MACE-MPA-0 (machine-learned potential) gives the (10-10) surface of Fe2Mn [#164] (6.8 Å film) a surface energy γ of 2.7 J m⁻².
DFT-r2SCAN gives a 2D slab of MoTaSe4 [#8] (1 layer) an E_vac − EF of 5.6 eV.
DFT-PBE gives PtNiO4 [#10] a calculated E_gap of 0.4 eV.
DFT-PBEsol gives a neutral Si-site vacancy (VSi) (site 1 of 2) in kyanite (Al2SiO5) (32-atom cell) a total spin magnetic moment of the cell of 4 Bohr magnetons and a largest on-site spin moment of 0.735 Bohr magnetons.
r2SCAN+rVV10 predicts that a (110) slab of cobalt monoaluminide (about 10 Å thick, with Pt for the outermost Al) has a DOS within ~0.2 eV of EF of 0.578 states/eV per atom, a spin polarization around the Fermi energy of -40.03 % and a largest on-site spin moment of 1.878 Bohr magnetons.
DFT-PBEsol gives NiAs-type ferrous telluride a net magnetic moment μ of 0.7 Bohr magnetons per atom.
DFT-PBE predicts that the (001) surface of bcc gold (8.3 Å film) has a calculated E_gap of 0.0 eV. Experimentally, bulk Au (phase not stated) has a band gap of 0 eV (a metal, no gap).
rSCAN gives C substituting for N in Hf3AlN [Cmcm] (1 in 6) a DOS within ~0.4 eV of EF of 0.460 states/eV per atom.